DFT results

Crystal & Symmetry & Method & Result \\
\hline
tetragonal Ni2AuGa & P4/mmm & PBEsol & elastic stiffness coefficient c44 110.4 GPa; direction-averaged Drude plasma frequency 2.485 eV; free-carrier plasma energy in the ab plane 2.228 eV; unscreened plasma frequency along c 2.931 eV; bulk resistivity × MFP, directional mean 31.24 10⁻¹⁶ Ω m²; product of resistivity and electron mean free path in the ab plane 36.35 10⁻¹⁶ Ω m² \\
cubic TiRhAs & F-43m & LDA & elastic stiffness coefficient c44 77.60 GPa; polycrystalline Poisson's ratio ν (Hill average) 0.351; polycrystalline P-wave velocity 5.851 km/s; transverse sound velocity v_t of the polycrystalline aggregate 2.804 km/s; Debye temperature from elastic constants 371.3 K \\